DFT results

1. Ba2ZrSnN4 (I-4, #82): optB88-vdW frequency of the lowest Γ-point optical mode (negative values denote imaginary frequencies) 101.5 cm-1
2. BaCa2P2 (P-3m1), +1.5% uniaxial strain along [11-20]: r2SCAN frequency of the lowest Γ-point optical mode (negative values denote imaginary frequencies) 80.97 cm-1, relative permittivity ε_r (electronic contribution, averaged over directions) 6.085, n_avg (long-wavelength limit, mean over directions) 2.467
3. Sr2CdBi2 (Cmc2_1, #36), using the Sr2CdSb2 cell parameters: PET-MAD-S 1.6 (machine-learned potential) frequency of the lowest Γ-point optical mode (negative values denote imaginary frequencies) 41.35 cm-1
4. LaRhAs (I4_1md, #109): r2SCAN frequency of the lowest Γ-point optical mode (negative values denote imaginary frequencies) 64.40 cm-1
5. Au2Cu (I4/mmm): PBEsol frequency of the lowest Γ-point optical mode (negative values denote imaginary frequencies) 76.84 cm-1, phonon-limited in-plane resistivity ρ_ab at 300 K 2.976 μΩ·cm, c-axis resistivity due to electron-phonon scattering at 300 K 3.141 μΩ·cm, electron-phonon coupling constant λ 0.186, conduction-electron mean free path at 300 K 29.27 nm
6. Ga3AlP2Bi2 (P3m1, #156): PET-MAD-S 1.6 (machine-learned potential) frequency of the lowest Γ-point optical mode (negative values denote imaginary frequencies) 32.18 cm-1
7. lithium orthoniobate (I4/mmm, #139), under 4.5 GPa: PBEsol frequency of the lowest Γ-point optical mode (negative values denote imaginary frequencies) -49.62 cm-1
8. TiGeO4 (Cmmm, #65): PBEsol frequency of the lowest Γ-point optical mode (negative values denote imaginary frequencies) 110.7 cm-1